Computed values

Crystal, System, Method, Remark, Core-level S 2p3/2 binding-energy shift (relative to S bonded to 4 F in gaseous SF4) [eV]
"bare Si(100), with buckled dimers (p(2×2))", "S atom (bonded to 4 F, and to 2 Si of the surface) of intact adsorbed SF4, coverage 0.85 per nm²", PBEsol ΔSCF on r2SCAN+rVV10 geometries, "not checked against measurements; at best metastable, as a reacted form is lower; less sure, as electrons probably drifted into a level that the hole pulls down", -5.14